DFT results

formula  space group  case  functional  net moment [μB/atom]
Cs2IrCl6  Fm-3m  (111) surface, 11.7 Å film  DFT (PBEsol)  0.1